TiMo2Al9 (Fmmm) by vdW-DF2 => ΔH<sub>f</sub> -0.35 eV per atom
AlCuPdZn (F-43m) by DFT-LDA => ΔH<sub>f</sub> -0.47 eV per atom
BiI<sub>2</sub>PS<sub>2</sub> (Pm) by N12 (remark: doubtful: it includes the strain energy of another functional's geometry) => ΔH<sub>f</sub> -0.16 eV per atom
brownmillerite-type Al<sub>2</sub>Ca<sub>2</sub>O<sub>5</sub> by r2SCAN meta-GGA => ΔH<sub>f</sub> -3.31 eV per atom; vs measured: Al2Ca2O5 (phase not stated): formation enthalpy -707 kcal/mol (298 K)
CoFe<sub>7</sub> (R-3m) by SevenNet-l3i5 (machine-learned potential) => ΔH<sub>f</sub> -0.05 eV per atom
CuInZr (P6<sub>3</sub>mc) by r2SCAN+SOC => ΔH<sub>f</sub> -0.32 eV per atom
Ta2GaC MAX phase (P63/mmc) by revTPSS => ΔH<sub>f</sub> -0.63 eV per atom
LiScTe<sub>2</sub> (R3m) by DFT-LDA (remark: doubtful: it includes the strain energy of another functional's geometry) => ΔH<sub>f</sub> -1.15 eV per atom
NbSc<sub>4</sub>Te<sub>4</sub> (C2/m) by DFT-LDA (remark: doubtful: it includes the strain energy of another functional's geometry) => ΔH<sub>f</sub> -0.87 eV per atom
HfTiWSi6 (P2) by SCAN (remark: doubtful: it includes the strain energy of another functional's geometry) => ΔH<sub>f</sub> -0.40 eV per atom
Ba2GeAl (R3m) by HSE06 hybrid DFT => ΔH<sub>f</sub> -0.43 eV per atom
Ba<sub>2</sub>GaPt (R3m) by r2SCAN+rVV10 => ΔH<sub>f</sub> -0.68 eV per atom
GaIn<sub>2</sub>PSb<sub>2</sub> (P3m1) by DFT (PBEsol) => ΔH<sub>f</sub> -0.10 eV per atom
NaKH2 (R3m) by SevenNet-0 (machine-learned potential) => ΔH<sub>f</sub> -0.15 eV per atom
Cd<sub>2</sub>Rb<sub>2</sub>SnTe<sub>4</sub> (C2/m) by r2SCAN meta-GGA => ΔH<sub>f</sub> -0.77 eV per atom
Au<sub>2</sub>Ga<sub>2</sub>HfIr<sub>2</sub>Ti (P-4m2) by SG4 => ΔH<sub>f</sub> -0.51 eV per atom
As<sub>2</sub>PY (Pm) by PET-OMat-S (machine-learned potential) => ΔH<sub>f</sub> -0.74 eV per atom
AgAuCs<sub>4</sub>Cu<sub>2</sub> (Pmm2) by r2SCAN meta-GGA => ΔH<sub>f</sub> 0.09 eV per atom
Al<sub>2</sub>In<sub>2</sub>NSb<sub>3</sub> (Pmm2) by r2SCAN+SOC (remark: doubtful: it includes the strain energy of another functional's geometry) => ΔH<sub>f</sub> -0.06 eV per atom
C<sub>6</sub>Si<sub>3</sub>Ta<sub>2</sub>Ti (P3m1) by DFT-LDA (remark: doubtful: it includes the strain energy of another functional's geometry) => ΔH<sub>f</sub> 0.02 eV per atom
CaFO<sub>4</sub>Ru (C2/m) by SevenNet-l3i5 (machine-learned potential) => ΔH<sub>f</sub> -1.70 eV per atom
C<sub>4</sub>Si<sub>2</sub>Ta<sub>3</sub>Ti<sub>3</sub> (P3m1) by DFT (PBEsol) => ΔH<sub>f</sub> -0.82 eV per atom
monoclinic ordered PbTe0.6S0.2Se0.2 (Cm, #8) by rMS-RPBEl => ΔH<sub>f</sub> -0.39 eV per atom
NbSiSb (P4/nmm) by DFT-LDA (remark: doubtful: it includes the strain energy of another functional's geometry) => ΔH<sub>f</sub> -0.51 eV per atom